Computed values

* an intermediate of the gas-phase silylation IrCp(CO)2 + SiH4 → Ir(SiH3)(CO)2 + CpH, singlet, whose only reacting bonds are the old Ir-C and the new Ir-Si: ωB97X-D3(BJ) entropy difference ΔS vs. free reactants (298 K, 1 bar) -136.9 J/(mol K), length of the additional Ir-H bond between the two reactants 1.62 Å, bond order (Mayer) of the additional Ir···H bonding interaction between the reactants 0.79, sum of Hirshfeld charges on the atoms of the first reactant 0.10 e
* initial complex formed between PtCl2(CO) and SiH2Cl2 in the gas phase before the oxidative-addition step that yields Pt(SiH2Cl)Cl3(CO), calculated as a singlet: ωB97X-D3(BJ) entropy difference ΔS vs. free reactants (298 K, 1 bar) -166.4 J/(mol K), length of the additional Cl-Si bond between the two reactants 2.96 Å, bond order (Mayer) of the additional Cl···Si bonding interaction between the reactants 0.17, sum of Hirshfeld charges on the atoms of the first reactant -0.14 e
* reactant complex of the gas-phase reaction Mo(MeCp)(CO)(NO) + Si(OH)(NH2)3 → MoH(OSi(NH2)3)(MeCp)(CO)(NO), singlet; second reactant: a molecular model of a silanol on nitride; surface modeled: silicon nitride: ωB97X-D3(BJ) entropy difference ΔS vs. free reactants (298 K, 1 bar) -204.1 J/(mol K), length of the additional Mo-N bond between the two reactants 2.24 Å, bond order (Mayer) of the additional Mo···N bonding interaction between the reactants 0.44, sum of Hirshfeld charges on the atoms of the first reactant -0.15 e
* product complex of the gas-phase silylation ScCp3 + SiH4 → Sc(SiH3)Cp2 + CpH, calculated as a singlet: ωB97X-D3(BJ) entropy difference ΔS vs. free reactants (298 K, 1 bar) -113.4 J/(mol K), sum of Hirshfeld charges on the atoms of the first reactant 0.26 e
* the product complex of the gas-phase protolysis Ir(MeCp)(chd) + HI → Ir(chd)I + MeCpH, singlet; MeCpH: 1-methylcyclopentadiene, chd: 1,3-cyclohexadiene: ωB97X-D3(BJ) entropy difference ΔS vs. free reactants (298 K, 1 bar) -167.0 J/(mol K), sum of Hirshfeld charges on the atoms of the first reactant 0.19 e
* entrance-channel complex of the gas-phase MoO2Br2 + Si(OCH3)(OSiH3)3 → MoO2(CH3O)Br + SiBr(OSiH3)3 reaction, singlet; second reactant: a molecular model of a methoxy group; surface modeled: silica: ωB97X-D3(BJ) entropy difference ΔS vs. free reactants (298 K, 1 bar) -225.4 J/(mol K), length of the additional Mo-O bond between the two reactants 2.41 Å, bond order (Mayer) of the additional Mo···O bonding interaction between the reactants 0.17, sum of Hirshfeld charges on the atoms of the first reactant -0.13 e
* the reactant complex of the gas-phase silylation MoCl4 + Si2H6 → Mo(SiH3)Cl3 + SiH3Cl, triplet: ωB97X-D3(BJ) entropy difference ΔS vs. free reactants (298 K, 1 bar) -142.0 J/(mol K), length of the additional Mo-H bond between the two reactants 1.99 Å, bond order (Mayer) of the additional Mo···H bonding interaction between the reactants 0.24, sum of Hirshfeld charges on the atoms of the first reactant -0.04 e, integrated spin density on the atoms of reactant 1 1.97
* reactant complex of the gas-phase protolysis Rh(C2H4)2Cp + HCOOH → Rh(C2H4)2(HCOO) + CpH, calculated as a singlet: ωB97X-D3(BJ) entropy difference ΔS vs. free reactants (298 K, 1 bar) -166.7 J/(mol K), sum of Hirshfeld charges on the atoms of the first reactant 0.06 e
* reactant complex of the gas-phase insertion Pt(CH3)3Cp + SiH2 → Pt(SiH2CH3)(CH3)2Cp, calculated as a singlet: ωB97X-D3(BJ) entropy difference ΔS vs. free reactants (298 K, 1 bar) -186.3 J/(mol K), sum of Hirshfeld charges on the atoms of the first reactant 0.22 e
* the product complex of the gas-phase ligand exchange InF3 + SiH2Cl2 → InClF2 + SiH2ClF, singlet: ωB97X-D3(BJ) entropy difference ΔS vs. free reactants (298 K, 1 bar) -151.5 J/(mol K), length of the additional In-Cl bond between the two reactants 2.48 Å, bond order (Mayer) of the additional In···Cl bonding interaction between the reactants 0.50, length of the additional F-Si bond between the two reactants 1.99 Å, bond order (Mayer) of the additional F···Si bonding interaction between the reactants 0.45, sum of Hirshfeld charges on the atoms of the first reactant -0.06 e
* the reactant complex of the gas-phase ligand exchange Ta(CH3)3Cl2 + BH3 → TaH(CH3)3Cl + BH2Cl, singlet: ωB97X-D3(BJ) entropy difference ΔS vs. free reactants (298 K, 1 bar) -161.1 J/(mol K), length of the additional Ta-B bond between the two reactants 2.28 Å, bond order (Mayer) of the additional Ta···B bonding interaction between the reactants 0.50, length of the additional Ta-H bond between the two reactants 2.00 Å, bond order (Mayer) of the additional Ta···H bonding interaction between the reactants 0.32, length of the additional C-B bond between the two reactants 1.62 Å
* reactant complex of the gas-phase oxidative addition Rh(acac)(cod) + HI → RhH(acac)(cod)I, singlet; acac: acetylacetonate, cod: 1,5-cyclooctadiene: ωB97X-D3(BJ) entropy difference ΔS vs. free reactants (298 K, 1 bar) -140.7 J/(mol K), sum of Hirshfeld charges on the atoms of the first reactant 0.12 e
* the reactant complex of the gas-phase ligand exchange Ni(CH2CHCH2)2 + AlCl3 → Ni(CH2CHCH2)Cl + Al(CH2CHCH2)Cl2, singlet: ωB97X-D3(BJ) entropy difference ΔS vs. free reactants (298 K, 1 bar) -166.0 J/(mol K), length of the additional Ni-Al bond between the two reactants 2.56 Å, bond order (Mayer) of the additional Ni···Al bonding interaction between the reactants 0.24, sum of Hirshfeld charges on the atoms of the first reactant 0.30 e
* the reactant complex of the gas-phase oxygen transfer Ru(PhEt) + N2O → RuO(PhEt) + N2, triplet; PhEt: ethylbenzene: ωB97X-D3(BJ) (ωB97X-V for some structures) entropy difference ΔS vs. free reactants (298 K, 1 bar) -152.1 J/(mol K)
* reactant complex of the gas-phase reaction HfCpCl3 + Si(OH)(NH2)3 → Hf(OSi(NH2)3)CpCl2 + HCl, singlet; second reactant: a molecular model of a silanol on nitride; surface modeled: silicon nitride: ωB97X-D3(BJ) entropy difference ΔS vs. free reactants (298 K, 1 bar) -220.7 J/(mol K), length of the additional Hf-N bond between the two reactants 2.37 Å, bond order (Mayer) of the additional Hf···N bonding interaction between the reactants 0.43, sum of Hirshfeld charges on the atoms of the first reactant -0.33 e
* pre-reaction complex for the gas-phase abstraction reaction Zn(C2H5)2 + OH → Zn(C2H4)(C2H5) + H2O, doublet state: ωB97X-D3(BJ) entropy difference ΔS vs. free reactants (298 K, 1 bar) -118.7 J/(mol K), length of the additional Zn-O bond between the two reactants 1.80 Å, bond order (Mayer) of the additional Zn···O bonding interaction between the reactants 0.94, sum of Hirshfeld charges on the atoms of the first reactant 0.35 e, integrated spin density on the atoms of reactant 1 0.99